We ran transition-state theory on HSE06-D3(BJ)//r2SCAN+rVV10 on the etch step (*Si)2(*SiH)SiH + H2O(g) → (*Si)2SiH(OH) + *SiH2 (H2O breaking the Si-Si dimer bond) on Si(100) 2×1 with both atoms of every dimer bearing one H (periodic surface cell, 1.18 nm² in area) (remark: r2SCAN+rVV10 missed its lab check on barriers) and found that its log10 of the rate per empty site in s⁻¹ for gas-phase reactant at 1 Torr crossing the barrier at 25 °C is -16.7, its log10 of the rate per empty site in s⁻¹ for gas-phase reactant at 1 Torr crossing the barrier at 250 °C is -8.3, its log10 of the rate per empty site in s⁻¹ for gas-phase reactant at 1 Torr crossing the barrier at 600 °C is -3.8, its log10 of the rate coefficient in s⁻¹ for crossing the activation barrier from the adsorbed state, 25 °C is -10.5 and its log10 of the rate coefficient in s⁻¹ for crossing the activation barrier from the adsorbed state, 250 °C is -1.1.
We ran transition-state theory on HSE06-D3(BJ)//r2SCAN+rVV10 on the etch step (*O)3SiF + CF2(g) → (*O)2SiF-CF2-*O (CF2 inserting into the Si-O back bond) on α-cristobalite SiO2(101) with 4.9 F per nm² (1.63 nm² cell) (remark: r2SCAN+rVV10 missed its lab check on barriers) and found that its log10 reaction rate (s⁻¹ per free site, from gas, 1 Torr, 25 °C) is -7.0, its log10 reaction rate (s⁻¹ per free site, from gas, 1 Torr, 250 °C) is -3.6, its log10 reaction rate (s⁻¹ per free site, from gas, 1 Torr, 600 °C) is -1.6, its log₁₀[k(25 °C)/s⁻¹] for reaction from the adsorbed complex is 0.3 and its log₁₀[k(250 °C)/s⁻¹] for reaction from the adsorbed complex is 4.6.